DFT results

Cd4Te3Se [P-43m], Se vacancy, in the growth that favours it most | r²SCAN+rVV10 with HSE06 band edges (remark: further charges may be stable) | formation energy with Fermi level at valence band top (charge +2) -0.09 eV | formation energy with Fermi level at valence band top (charge 0) 1.67 eV